Formula; Case; Method; Remark; Overall mean magnitude of the ¹¹⁵In NMR quadrupolar coupling C_Q [MHz]; Mean absolute value of C_Q (e²qQ/h) for ¹¹⁵In in the 9 InO5 polyhedra [MHz]; Mean absolute value of C_Q (e²qQ/h) for ¹¹⁵In in the 14 InO6 polyhedra [MHz]
amorphous InGaZnO4 (cooled at 3 K/ps); 24 In atoms, defect-free, quenched sample 3; HSE06 on r2SCAN geometries; "such values missed their lab check, which had only other elements; a learned potential made the glass"; 214; 216; 205